triclinic Ba2Te3S (P1, #1) by PBEsol → Debye characteristic temperature from elastic data 135.0 K
monoclinic CaPb2SnTe4 (P2/m, #10) by PBEsol → calculated band gap 0.47 eV
monoclinic Sr4GeSI2 (P2/m, #10) by r2SCAN+rVV10 (remark: doubtful: the gap is so narrow that the bands may be inverted) → hole effective mass (harmonic mean over directions) 0.385 mₑ
hexagonal TiSTe (P-6m2, #187), at 1.5 GPa by r2SCAN+D3(BJ) → density of states within about 0.2 eV of the Fermi energy 0.658 states/eV per atom, degree of spin polarisation around E_F 25.20 %, maximum atom-resolved spin moment 0.123 Bohr magnetons
rhombohedral RuAuF6 (R-3, #148) by HSE06 (remark: not the ground state) → min. optical phonon freq. at Γ (imag. as negative) 44.11 cm^-1
tetragonal Sr2Au2NiO2Se2 (I4/mmm, #139), at the lattice parameters of Sr2Ag2NiO2Se2 by AM05 → calculated band gap 0.00 eV
monoclinic ZrMo2S8 (C2/m, #12) by rVV10 → average volume per atom 23.4 Å³ per atom
SnTaSbO6 (C2) by r2SCAN → avg. distance from Sb to its 6 NNs 1.995 Å, avg. distance from Ta to its 6 NNs 2.011 Å
rhombohedral Al2PSb (R3m, #160), at 4 GPa by r2SCAN → calculated band gap 0.63 eV
trigonal SrSn2 (P-3m1, #164) by r2SCAN → formation energy -0.60 eV/atom
trigonal MgCdHg4Te6 (P3m1, #156) by r2SCAN → average volume per atom 35.2 Å³ per atom
trigonal ReWSe2Te2 (P3m1, #156) by LDA (remark: doubtful: it includes the strain energy of another functional's geometry) → formation energy -0.12 eV/atom
CdHgZn3Te5 (Imm2) by Stillinger-Weber (force field) → average volume per atom 30.5 Å³ per atom
trigonal Hf2NbSe2Te4 (P3m1, #156), +0.5% axial strain in the [11-20] direction by rVV10 → min. optical phonon freq. at Γ (imag. as negative) 18.44 cm^-1
rhombohedral LiFeTi2O6 (R3, #146) by HSE06 (remark: not the ground state; without LO-TO splitting) → highest Γ-point phonon frequency 759 cm^-1
Heusler Co2MnGa (Fm-3m, #225) by HSE06 (remark: doubtful) → average volume per atom 13.5 Å³ per atom
orthorhombic Rb2CuAuO4 (Amm2, #38) by r2SCAN+D3(BJ) (remark: doubtful) → hole effective mass (harmonic mean over directions) 2.225 mₑ
GaPS2Se2 (C2) by HSE06 → calculated smallest valence-to-conduction band gap at the same k-point 3.009 eV, hole effective mass (harmonic mean over directions) 0.749 mₑ
monoclinic MgZnCd2Te2Se2 (Cm, #8) by r2SCAN → formation energy -0.78 eV/atom
L12 PtNi3 (Pm-3m, #221) by AM05 → density of states within about 0.2 eV of the Fermi energy 1.705 states/eV per atom, average Fermi velocity 2.489 10⁵ m/s, degree of spin polarisation around E_F -62.42 %, maximum atom-resolved spin moment 0.652 Bohr magnetons
MgAl2SnAs4 (I-42m) by HSE06 → max. Γ phonon freq. (computed cell) 356.4 cm^-1
orthorhombic CaGaAlS4 (Cmcm, #63) by PET-OMat-S (machine-learned potential) → bulk modulus K 54 GPa
orthorhombic SrAs (Immm, #71) by LAK → calculated band gap 0.32 eV
rhombohedral NaZnSeH (R-3m, #166), (11-20) in-plane biaxial strain of +0.75% by M06-SX → calculated smallest valence-to-conduction band gap at the same k-point 3.655 eV
orthorhombic MoWGe4 (Cmmm, #65), at 3 GPa by WC → density of states within about 0.2 eV of the Fermi energy 0.260 states/eV per atom
triclinic Cu2C4N2H4IBr (P1, #1) by r2SCAN+D4 (remark: doubtful: it includes the strain energy of another functional's geometry) → formation energy -0.15 eV/atom
orthorhombic PtNiGeSi (Pmm2, #25) by SOGGA → density of states within about 0.2 eV of the Fermi energy 0.250 states/eV per atom, average Fermi velocity 6.217 10⁵ m/s, polycrystalline shear modulus in the Voigt-Reuss-Hill approximation 60.47 GPa, polycrystalline Young's modulus (Hill) 163.4 GPa, ν_VRH 0.351, longitudinal sound speed in the polycrystalline material 4.909 km s⁻¹
monoclinic Cr2CP2 (C2/m, #12), at the lattice parameters of V2CP2 by r2SCAN+D3(BJ) → min. optical phonon freq. at Γ (imag. as negative) 117.1 cm^-1
InGa3Al4Sb8 (R3m) by PET-OMat-S (machine-learned potential) → polycrystalline shear modulus in the Voigt-Reuss-Hill approximation 26.35 GPa, polycrystalline Young's modulus (Hill) 66.13 GPa, elastic stiffness constant C11 83.73 GPa, elastic stiffness constant C12 27.30 GPa, elastic stiffness constant C13 22.58 GPa, elastic stiffness constant C33 92.06 GPa
monoclinic Gd2Si2O7 (C2/m, #12), at 20 GPa by PBEsol → d_max from O to its first coordination shell 1.657 Å, volumetric change -15.40 %
tetragonal MgAl2GeN4 (I-4, #82) by PBEsol (remark: doubtful) → hole effective mass (harmonic mean over directions) 1.547 mₑ
CdIr2Sn2 (P-3m1), +1% biaxial strain in the (0001) plane by HISS (remark: without LO-TO splitting) → highest Γ-point phonon frequency 210 cm^-1